Calculated properties

* cubic Ba$_{4}$Pd$_{3}$ intermetallic (I$\bar{4}$3d): PBEsol electronic DOS in a window of about ±0.4 eV centered on the Fermi energy 0.545 states/eV per atom
* trigonal indium monoantimonide (P3m1): HSE12 theoretical maximum bandgap in the neighbourhood of the Fermi energy 0.650 eV, theoretical HOMO-LUMO gap 0.650 eV; vs experimental value: InSb (sphalerite, F-43m): band gap = 0.17 eV (300 K, direct)